Compound  Space group  System  Method  Remark  Result  experiment
CoMn$_{2}$Ge  No. 216  +1.5% uniaxial strain along [001], other dimensions held  r2SCAN  -  mean distance to the nearest neighbour 2.590 Å; shortest distance from Mn to its first shell of neighbours 2.590 Å; longest distance from Mn to its first shell of neighbours 2.590 Å  -
Nb3V3AlSn  R3  -  optB86b-vdW  -  density of states within about 0.2 eV of the Fermi level 1.464 states/eV per atom  -
α-cristobalite silicon dioxide  No. 92  -0.5% biaxial strain in the (001) plane  GW (G₀W₀@HSE06)  -  calculated band gap 9.20 eV  unstrained SiO2 (phase not stated): band gap = 8.95 eV
Zr$_{2}$CB  No. 99  -  PBEsol  -  lowest optical phonon at the zone centre (negative if imaginary) 84.25 cm⁻¹; resistivity from phonons at 300 K (in the basal plane) 9.210 μΩ cm; resistivity from phonons at 300 K (along c) 22.54 μΩ cm; electron-phonon coupling constant λ 0.289; electrons' mean free path at 300 K 12.03 nm  -
Al$_{2}$Si$_{2}$O$_{7}$  No. 12  on the lattice of Sc2Si2O7  HSE06+BSE  -  refractive index at 589 nm with excitons 1.831  Al2Si2O7 (high-pressure phase): refractive index = 1.757 (at 589 nm, mean index, synthesised above about 100 kbar, possible OH content)
GaPtSc  No. 187  -  PBEsol  -  volume 16.7 Å³/atom  -
ZnPSe2S  P-1  -  rVV10  -  shear modulus (Hill average) 14.59 GPa; Young's modulus (Hill average) 38.00 GPa; highest zone-centre vibration of the computed cell 514.3 cm⁻¹; energy of mixing from ZnPS3 and ZnPSe3 in the R-3 structure 2.836 meV/atom; Poisson's ratio (Hill average) 0.303  -
ZnSrBaTeO$_{6}$  No. 216  -  r2SCAN  -  lowest optical phonon at the zone centre (negative if imaginary) -59.16 cm⁻¹  -
GaZn$_{2}$Ti$_{3}$  No. 123  +1.5% biaxial strain in the (001) plane  SCAN+rVV10  -  calculated band gap 0.00 eV  -
SnMgBr$_{6}$  No. 148  +3% biaxial strain in the (0001) plane  SevenNet-0 (machine-learned potential)  -  energy relative to the unstrained cell 4.295 meV/atom; mean in-plane stress, positive in tension 0.592 GPa  -
Cd$_{4}$S$_{3}$Se  No. 139  -2% uniaxial strain along [100]  MACE-MPA-0 (machine-learned potential)  without LO-TO splitting  top optical phonon 228 cm-1  -
CuAgPS$_{4}$  No. 82  -4.5% biaxial strain in the (001) plane  HSE06  -  density of states within about 0.2 eV of the Fermi level 0.695 states/eV per atom; energy relative to the unstrained cell 11.03 meV/atom; mean in-plane stress, positive in tension -1.491 GPa  -
MoW$_{2}$TaN$_{4}$  No. 25  -  r2SCAN  -  energy of formation -0.52 eV/atom  -
BaPt5  P6/mmm  -  HSE12s  -  calculated band gap 0.00 eV  -
BiLi$_{3}$Te$_{4}$  No. 65  -  TM  doubtful: it includes the strain energy of another functional's geometry  energy of formation -0.56 eV/atom  -
RuKO$_{3}$  No. 11  -  r2SCAN  -  density 4.398 g/cm³; mean distance to the nearest neighbour 2.025 Å; lattice constant a 6.668 Å; lattice constant b 3.058 Å; lattice constant c 7.225 Å; β of the conventional cell 105.3 °  -
CuPtSbS$_{2}$  No. 36  -  PET-OMat-S (machine-learned potential)  -  volume 19.5 Å³/atom  -
LiFeF4  Cmmm  -  rSCAN  -  largest spin moment on one atom 4.224 μB  -
RhKF$_{6}$  No. 148  -  HSE06  -  lowest optical phonon at the zone centre (negative if imaginary) -312.6 cm⁻¹  -
Al$_{4}$Sr  No. 139  -  PBEsol  -  volume 21.8 Å³/atom  -
CMo$_{2}$  No. 164  -  r2SCAN  -  lattice constant a 3.051 Å; lattice constant c 4.645 Å; density 9.042 g/cm³; mean distance to the nearest neighbour 2.112 Å; shortest distance from Mo to its first shell of neighbours 2.112 Å; longest distance from Mo to its first shell of neighbours 2.112 Å  a = 3.002, c = 4.729 Å (Mo2C type, pseudohexagonal), density = 9.06 g/cm³ (Mo2C type, hexagonal, x-ray)
ZnHg$_{2}$MgTe$_{4}$  No. 160  -  CAM-B3LYP+SOC  -  calculated smallest direct gap 2.570 eV  -
diamond (carbon)  -  -0.5% uniaxial strain along [110]  r2SCAN  -  calculated smallest direct gap 5.745 eV  unstrained C (diamond, Fd-3m): smallest direct gap = 7.3 eV
ZnCd$_{2}$SeTe$_{2}$  No. 119  +1.2% shear strain between [001] and [100]  PBEsol  -  lowest optical phonon at the zone centre (negative if imaginary) 37.75 cm⁻¹  -
AuAgBaSe$_{2}$  No. 67  on the lattice of BaAgAuS2  LDA  -  calculated smallest direct gap 0.506 eV  -
hexagonal tantalum diboride  -  +2.4% biaxial strain in the (10-10) plane  BEEF-vdW  -  density of states within about 0.2 eV of the Fermi level 0.377 states/eV per atom; mean Fermi velocity 7.991 10⁵ m/s; energy relative to the unstrained cell 20.01 meV/atom; mean in-plane stress, positive in tension 13.98 GPa  -
beta-zirconium nitride bromide  -  -  r2SCAN+D3(BJ)  -  lowest optical phonon at the zone centre (negative if imaginary) 86.43 cm⁻¹  -
BaScCu2Ge2  P-3m1  on the lattice of BaYCu2Ge2  LDA  -  density of states within about 0.2 eV of the Fermi level 0.431 states/eV per atom  -
AuTa$_{4}$  No. 87  +2% biaxial strain in the (110) plane  HSE06  -  volume 18.2 Å³/atom  -
ZnRhMg  No. 74  -  PBEsol  -  energy of formation -0.40 eV/atom  -
Al$_{2}$PtNi$_{2}$Ca  No. 65  -  r2SCAN+rVV10  -  density of states within about 0.4 eV of the Fermi level 0.380 states/eV per atom; energy of mixing from CaNi3Al2 and CaPt3Al2 in the P6/mmm structure -44.66 meV/atom  -
InCuAsO4  I-4  on the lattice of AgCuAsO4  PBEsol  -  calculated band gap 0.00 eV  -